Computed values

InY3O (Pm-3m, cubic) | MACE-MPA-0 (machine-learned potential) | volume 22.4 Å³ per atom
Hf3S5Te (P31m) | r²SCAN+rVV10 | volume 24.4 Å³ per atom